* non-crystalline In2O3, O atom (neighbours In at 2.15 Å (which has 6 O), In at 2.18 Å (5 O), In at 2.23 Å (4 O), In at 2.43 Å (5 O); 2.9 Å from the defect) at an O vacancy (charge +1; the missing O was bonded to 3 In; nearest metals In at 1.9 Å, In at 2.0 Å, In at 2.9 Å, In at 3.6 Å and In at 3.7 Å): LAK on r²SCAN geometries (remark: a learned potential made the glass; it may ionize in a larger cell; this form is never the stable one in HSE06) site-projected s spin magnetisation (PAW sphere) 0.005 electrons, p-orbital spin population in the atom's PAW sphere 0.047 electrons
* gaseous GaH⁺, doublet, cation of: gallium monohydride: ωB97X-D3(BJ) Hirshfeld partial charge on gallium 0.94 e, Hirshfeld partial charge on hydrogen 0.06 e, Hirshfeld spin density on Ga 0.66, Hirshfeld spin density on H 0.34
* the gas-phase dissociative ionization e⁻ + AlH2(NH2) → AlH2 + NH2⁺ + 2 e⁻: B2GP-PLYP-D3(BJ)//ωB97X-D3(BJ) (remark: not checked against measurements) thermochemical threshold at 0 K 15.71 eV
* PH3 adsorbed on W(110), with half a layer of O in threefold hollows (2×1), coverage 0.88 per nm², intact: RPBE (remark: not checked against measurements; at best metastable, as a reacted form is lower in r2SCAN+rVV10) adsorption energy, defined as E(adsorbate/surface) − E(surface) − E(free adsorbate) -0.52 eV
* N_O in amorphous In-Ga-Zn-O (In:Ga:Zn = 4:1:1), O site, original bond lengths 2.07 Å (Ga) and 2.18, 2.19, 2.20 Å (In): DFT (r2SCAN) (remark: a learned potential made the glass; not checked against measurements, and a related check on crystals missed; a single hole may be bound too weakly; one site in one model) effective electron–electron correlation energy U 0.51 eV
* Pca2₁ Hf0.5Zr0.5O2 with 9.38% Ce on the cation sites, all stresses relaxed to zero, one SQS model Zr15Hf14Ce3O64, homogeneous (not domain-wall) switching with polar and spacer layers swapped: HSE06 on r²SCAN+rVV10 geometries (remark: not checked against measurements; may be too low, as this method's own top may lie elsewhere; another path to the same state is lower) ferroelectric switching barrier 37.6 meV per formula unit
* vanadium atom replacing one molybdenum atom in a freestanding 2H-phase MoS2 monolayer biaxially stretched by 4%: rev-vdW-DF2 (remark: not checked against measurements) formation energy for q = 0, chemical potentials from bcc V and bcc Mo 0.05 eV
* single gas-phase pair of neutral Tc and Rh atoms, lowest-energy state found, separate α and β spatial orbitals: scalar-relativistic r²SCAN net number of unpaired spins at a separation of 0.3 Å 0.00, net number of unpaired spins at a separation of 0.35 Å 4, net number of unpaired spins at a separation of 0.4 Å 0.00, net number of unpaired spins at a separation of 0.5 Å 4, net number of unpaired spins at a separation of 0.6 Å 6, net number of unpaired spins at a separation of 0.8 Å 4
* reaction Ru(chd)(CO)3* → Ru(CO)3* + chd* on Ru(10-15), chd: 1,3-cyclohexadiene: harmonic transition-state theory on r²SCAN+rVV10//rev-vdW-DF2 (remark: the same calculation in rev-vdW-DF2 missed its lab check on barriers; it probably has a faster way to split; DFT didn't follow the whole path) log10 k_fwd (s⁻¹) at 200 °C 5.9, log10 k_fwd (s⁻¹) at 300 °C 7.3, log10 k_fwd (s⁻¹) at 400 °C 8.2, log10 kb (s⁻¹ per site, unit coverages) at 300 °C -10.8, base-10 logarithm of the reactive sticking coefficient at 300 °C 0.0
* Li4Ba3Sn8 in C2/m, r2SCAN structure, axes b < c < a: PBEsol + Boltzmann transport with a constant mean free path (remark: not checked against measurements) transverse orbital magnetoresistance ratio averaged over three axes for field times mean free path of 100 T nm 2.8 %, transverse orbital magnetoresistance ratio averaged over three axes for field times mean free path of 1000 T nm 81 %, three-axis-averaged longitudinal orbital magnetoresistance at Bλ = 100 T·nm 1.2 %, three-axis-averaged longitudinal orbital magnetoresistance at Bλ = 1000 T·nm 24 %
* HfZrO4 in Pc, Ti on Hf's site, polar orthorhombic phase, Hf and Zr in alternate (001) planes, charge -2, spin 1, about C1 symmetry, nucleus: Ti with 7 O at 2.15 to 2.41 Å, part of the defect and with the most spin: r²SCAN on HSE06 geometries (remark: transition-metal guests' couplings missed their lab check; the orbital term is left out, and may be large; in a test radical the isotropic part was over 25% off the all-electron value) dipolar hyperfine constant T for ⁴⁷Ti (A∥ = a_iso + 2T) -1.68 MHz
* Lu2Pd2In in P4/mbm, structure optimized with r2SCAN: DFT (r2SCAN) areal ballistic conductance for transport normal to the (001) plane 0.406 ×10¹⁵ S/m², areal ballistic conductance for transport normal to the (100) plane 0.331 ×10¹⁵ S/m², areal ballistic conductance for transport normal to the (110) plane 0.314 ×10¹⁵ S/m², areal ballistic conductance for transport normal to the (101) plane 0.431 ×10¹⁵ S/m², areal ballistic conductance for transport normal to the (111) plane 0.427 ×10¹⁵ S/m²
* a-InGaZnO4 (cooling rate 3 K/ps), O atom (neighbours Ga at 1.87 Å (which has 4 O), Ga at 1.95 Å (5 O), In at 2.14 Å (5 O); 2.82 Å from the defect) at an O vacancy (charge +1; the missing O was bonded to 2 In and 1 Zn; nearest metals In at 2.0 Å, In at 2.1 Å, Zn at 2.1 Å, Ga at 2.9 Å and Zn at 3.4 Å): LAK on r²SCAN geometries (remark: a learned potential made the glass; this form is never the stable one in HSE06) site-projected s spin magnetisation (PAW sphere) 0.009 electrons, p-orbital spin population in the atom's PAW sphere 0.075 electrons
* 3C-SiC in F-43m, vacancy–hydrogen defect pair (V_{C}–H_{i}), 3C host, spin-1/2 center with charge 0, roughly C_2v symmetric: r²SCAN on HSE06 geometries summed spin population Σρ(C) 0.27 electrons, summed spin population Σρ(H) 0.15 electrons, summed spin population Σρ(Si) 0.58 electrons
* lanthanum adatom on the Si termination of ThSi2-type LaSi2(112), bulk-terminated, minimum-surface-energy termination: RPBE (remark: the same calculation in r2SCAN missed its lab check on pure metals' adatoms; a lower path may exist; uses lower magnetic states in which it wasn't relaxed; this ideal face wouldn't be stable in equilibrium) barrier height for migration along the [-110] direction 2.95 eV, E_f + Em, diffusion ∥ [-110], stoichiometric, 300 °C 5.77 eV
* gaseous VCp2: PBE0-D3(BJ) interatomic distance between the central vanadium atom and the carbon atom of the ligand 2.267 Å, intrinsic atomic orbital (IAO) charge of the central V atom 1.01 e, Bader charge of the central V atom 1.24 e